First-principles data

MACE-MPA-0 (machine-learned potential) predicts that Fe₅CoPtNi₅ (space group Cm, no. 8) has a ΔHf of -0.06 eV per atom.
TM gives Sc3AgRh2Ge3 (space group Amm2) (remark: doubtful: it includes the strain energy of another functional's geometry) a ΔHf of -0.88 eV per atom.
PET-OMat-S (machine-learned potential) gives NaCu₄Se₄ (space group P3̄m1, no. 164) a ΔHf of -0.30 eV per atom.
MS0 predicts that Cd2Be4Se5S (space group P1) (remark: doubtful: it includes the strain energy of another functional's geometry) has a ΔHf of -0.81 eV per atom.
MACE-MPA-0+D3(BJ) (machine-learned potential) predicts that In2GaTeSe2 (space group Cm) has a ΔHf of -0.44 eV per atom.
DFT-PBEsol gives Hg₂Al₃GaSe₄Te₄ (space group C2, no. 5) a ΔHf of -0.47 eV per atom.
DFT-HSE06 gives Fe3Pt4Ni2 (space group C2/m) (remark: doubtful: it includes the strain energy of another functional's geometry) a ΔHf of -0.46 eV per atom.
DFT-r2SCAN predicts that Ba₂PbSc₄O₉ (space group R3̄m, no. 166) has a ΔHf of -3.27 eV per atom.
DFT-r2SCAN gives Pd₃PtSi₈ (space group C2/m, no. 12) a ΔHf of -0.24 eV per atom.
DFT-r2SCAN predicts that V₂Ni₃ (space group Cmcm, no. 63) has a ΔHf of -0.18 eV per atom.
MACE-MPA-0 (machine-learned potential) predicts that Ta2WSn (space group Ama2) has a ΔHf of 0.01 eV per atom.
DFT (LDA) predicts that RhPdCuIn (space group F4̄3m, no. 216) has a ΔHf of -0.31 eV per atom.